Calculated properties

1. Ru in P63/mmc, O-O pair (interstitial O), 96-site supercell, 2.48 Å apart, sharing 1 host neighbour, each O beside 4 Ru: PBEsol on rescaled r2SCAN geometries (remark: not checked against measurements; the interaction reaches far, so further shells and periodic images may matter) Eb (positive if bound) 0.039 eV
2. CuO(hfac)(a) → CuO(a) + hfac(a) on the copper (111) surface, hfac: hexafluoroacetylacetonate: RPBE//rev-vdW-DF2 (remark: this method puts whole depositions too far uphill) energy change of the surface reaction, each species adsorbed on its own 1.13 eV